Computed values

Q: What does harmonic transition-state theory on RPBE//rev-vdW-DF2 give for the formation of AlH* and N(CH3)2* from AlH(N(CH3)2)* on the (110)-oriented Mo surface (remark: a bond is so stretched that an adsorbate may be little more than its pieces; the barrier may be far too high, as the path may not begin at the reactant's lowest pose)?
A: The log₁₀ of the forward rate constant kf (s⁻¹) at 200 °C is 7.1, the log₁₀ of the forward rate constant kf (s⁻¹) at 300 °C is 8.2 and the log₁₀ of the forward rate constant kf (s⁻¹) at 400 °C is 8.9.

Q: What does harmonic transition-state theory on rev-vdW-DF2 give for the reaction SiHOC(CH3)(CHC(CH3)(O))* → acac* + SiH* on Ru(10-11) (acac: acetylacetonate) (remark: this method missed its lab check on barriers)?
A: The log₁₀ of the forward rate constant kf (s⁻¹) at 200 °C is 9.2, the log₁₀ of the forward rate constant kf (s⁻¹) at 300 °C is 9.8, the log₁₀ of the forward rate constant kf (s⁻¹) at 400 °C is 10.3 and the log10 of the reverse rate coefficient in s⁻¹ per surface site at 300 °C, for unit coverages of the reacting species is 1.5.

Task: estimate the harmonic transition-state theory on RPBE//rev-vdW-DF2 result for the reaction W(N(CH3)2)* + H* → W* + HN(CH3)2* on Si-terminated tetragonal WSi2(112) (remark: only an estimate, as no saddle converged).
Answer: log10 of the forward reaction rate per site in s⁻¹ at unit coverages and 200 °C -7.9, log10 of the forward reaction rate per site in s⁻¹ at unit coverages and 300 °C -4.3, log10 of the forward reaction rate per site in s⁻¹ at unit coverages and 400 °C -1.8 and log10 of the reverse rate coefficient in s⁻¹ per surface site at 300 °C, for unit coverages of the reacting species 9.4

Task: estimate the harmonic transition-state theory on RPBE//rev-vdW-DF2 result for cyclo[CH2CH2CH2CH2CH2]* → cyclo[CH2CH2CH2CH2CH]* + H* on Si-terminated C54-TiSi2(111) (remark: the reactant is unbound in this method, so this means little).
Answer: log₁₀ of the forward rate constant kf (s⁻¹) at 200 °C -5.8, log₁₀ of the forward rate constant kf (s⁻¹) at 300 °C -2.8 and log₁₀ of the forward rate constant kf (s⁻¹) at 400 °C -0.7

Q: What does harmonic transition-state theory on optB88-vdW//rev-vdW-DF2 give for the reaction cyclo[C(CHC)CCHCHCH]* → cyclo[CCCHCHCH]* + CHC* on Al-terminated RuAl(100) (remark: the same calculation in rev-vdW-DF2 missed its lab check on barriers)?
A: The log₁₀ of the forward rate constant kf (s⁻¹) at 200 °C is -0.7, the log₁₀ of the forward rate constant kf (s⁻¹) at 300 °C is 1.8, the log₁₀ of the forward rate constant kf (s⁻¹) at 400 °C is 3.5 and the log10 of the reverse rate coefficient in s⁻¹ per surface site at 300 °C, for unit coverages of the reacting species is 2.0.

Task: estimate the harmonic transition-state theory on optB88-vdW//rev-vdW-DF2 result for the dissociation step *CHCCHCHCHC → *CCHCHCHC + *CH on the (111) facet of Ir (remark: the same calculation in rev-vdW-DF2 missed its lab check on barriers).
Answer: log₁₀ of the forward rate constant kf (s⁻¹) at 200 °C 4.9, log₁₀ of the forward rate constant kf (s⁻¹) at 300 °C 6.5, log₁₀ of the forward rate constant kf (s⁻¹) at 400 °C 7.7 and log10 of the reverse rate coefficient in s⁻¹ per surface site at 300 °C, for unit coverages of the reacting species 0.1

Q: What does harmonic transition-state theory on rev-vdW-DF2 give for the dissociation step *CC(O)CHCO → *CHC(C)O + *CO on the (211) facet of Rh (remark: this method missed its lab check on barriers)?
A: The log₁₀ of the forward rate constant kf (s⁻¹) at 200 °C is 9.1, the log₁₀ of the forward rate constant kf (s⁻¹) at 300 °C is 10.0, the log₁₀ of the forward rate constant kf (s⁻¹) at 400 °C is 10.6 and the log10 of the reverse rate coefficient in s⁻¹ per surface site at 300 °C, for unit coverages of the reacting species is 1.1.

Task: estimate the harmonic transition-state theory on optB88-vdW//rev-vdW-DF2 result for the reaction Mo(C6H6)* → Mo(cyclo[CCHCHCHCHCH])* + H* on Si-terminated hexagonal MoSi2(10-11) (remark: the same calculation in rev-vdW-DF2 missed its lab check on barriers).
Answer: log₁₀ of the forward rate constant kf (s⁻¹) at 200 °C -6.8, log₁₀ of the forward rate constant kf (s⁻¹) at 300 °C -3.3, log₁₀ of the forward rate constant kf (s⁻¹) at 400 °C -0.8 and log10 of the reverse rate coefficient in s⁻¹ per surface site at 300 °C, for unit coverages of the reacting species -0.1

Q: What does harmonic transition-state theory on rev-vdW-DF2 give for the reaction CH3CH2C* → CH3CHC* + H* on N/Ti-terminated TiN(100) (remark: this method missed its lab check on barriers)?
A: The log₁₀ of the forward rate constant kf (s⁻¹) at 200 °C is 4.0, the log₁₀ of the forward rate constant kf (s⁻¹) at 300 °C is 5.5, the log₁₀ of the forward rate constant kf (s⁻¹) at 400 °C is 6.7 and the log10 of the reverse rate coefficient in s⁻¹ per surface site at 300 °C, for unit coverages of the reacting species is 8.9.

Task: estimate the harmonic transition-state theory on r²SCAN+rVV10//rev-vdW-DF2 result for the reaction acac* → CH3C(O)CHC(CH2)O* + H* on Si-terminated IrSi(011) (axes b < a < c) (acac: acetylacetonate) (remark: the same calculation in rev-vdW-DF2 missed its lab check on barriers).
Answer: log₁₀ of the forward rate constant kf (s⁻¹) at 200 °C 9.7, log₁₀ of the forward rate constant kf (s⁻¹) at 300 °C 10.5, log₁₀ of the forward rate constant kf (s⁻¹) at 400 °C 11.0 and log10 of the reverse rate coefficient in s⁻¹ per surface site at 300 °C, for unit coverages of the reacting species 5.1

Task: estimate the harmonic transition-state theory on rev-vdW-DF2 result for the reaction CHCHCHCCHO* + O* → CHCHCHCCO* + OH* on Cu(111) (remark: this method missed its lab check on barriers).
Answer: log10 of the forward reaction rate per site in s⁻¹ at unit coverages and 200 °C 1.0, log10 of the forward reaction rate per site in s⁻¹ at unit coverages and 300 °C 3.2, log10 of the forward reaction rate per site in s⁻¹ at unit coverages and 400 °C 4.7 and log10 of the reverse rate coefficient in s⁻¹ per surface site at 300 °C, for unit coverages of the reacting species 0.9

Task: estimate the harmonic transition-state theory on r²SCAN+rVV10//rev-vdW-DF2 result for the Ni(NO)* → Ni* + NO* step on aluminum/nickel-terminated NiAl(110) (remark: the same calculation in rev-vdW-DF2 missed its lab check on barriers; an earlier saddle may be higher).
Answer: log₁₀ of the forward rate constant kf (s⁻¹) at 200 °C 3.9, log₁₀ of the forward rate constant kf (s⁻¹) at 300 °C 5.2, log₁₀ of the forward rate constant kf (s⁻¹) at 400 °C 6.1 and log10 of the reverse rate coefficient in s⁻¹ per surface site at 300 °C, for unit coverages of the reacting species 8.0

Task: estimate the harmonic transition-state theory on optB88-vdW//rev-vdW-DF2 result for the reaction SiCl2F* → SiClF* + Cl* on Co/Si-terminated CoSi(100) (remark: the same calculation in rev-vdW-DF2 missed its lab check on barriers).
Answer: log₁₀ of the forward rate constant kf (s⁻¹) at 200 °C 9.9, log₁₀ of the forward rate constant kf (s⁻¹) at 300 °C 10.6, log₁₀ of the forward rate constant kf (s⁻¹) at 400 °C 11.0 and log10 of the reverse rate coefficient in s⁻¹ per surface site at 300 °C, for unit coverages of the reacting species 13.1

Q: What does harmonic transition-state theory on optB88-vdW//rev-vdW-DF2 give for the reaction Me-amd* → CH3NC(CH3)NCH2* + H* on Al/Rh-terminated RhAl(110) (Me-amd: N,N'-dimethylacetamidinate) (remark: the same calculation in rev-vdW-DF2 missed its lab check on barriers)?
A: The log₁₀ of the forward rate constant kf (s⁻¹) at 200 °C is 5.4, the log₁₀ of the forward rate constant kf (s⁻¹) at 300 °C is 6.6, the log₁₀ of the forward rate constant kf (s⁻¹) at 400 °C is 7.5 and the log10 of the reverse rate coefficient in s⁻¹ per surface site at 300 °C, for unit coverages of the reacting species is 5.6.

Q: What does harmonic transition-state theory on rev-vdW-DF2 give for loss of one H from AlH3(N(CH3)3)* to form AlH2(N(CH3)3)* and H* on Al-terminated Al3Ta(110) (remark: this method missed its lab check on barriers; the saddle is mainly another motion than the bond's breaking)?
A: The log₁₀ of the forward rate constant kf (s⁻¹) at 200 °C is 9.8, the log₁₀ of the forward rate constant kf (s⁻¹) at 300 °C is 10.5, the log₁₀ of the forward rate constant kf (s⁻¹) at 400 °C is 11.0 and the log10 of the probability of reaction per surface impingement from the gas at 300 °C is 0.0.

Task: estimate the harmonic transition-state theory on rev-vdW-DF2 result for the reaction CH3CH(CH2)NCHCNC(CH2)CH2* → CH3CH(CH)NCHCNC(CH2)CH2* + H* on Ni(111) (remark: this method missed its lab check on barriers).
Answer: log₁₀ of the forward rate constant kf (s⁻¹) at 200 °C 9.9, log₁₀ of the forward rate constant kf (s⁻¹) at 300 °C 10.5, log₁₀ of the forward rate constant kf (s⁻¹) at 400 °C 11.0 and log10 of the reverse rate coefficient in s⁻¹ per surface site at 300 °C, for unit coverages of the reacting species 7.9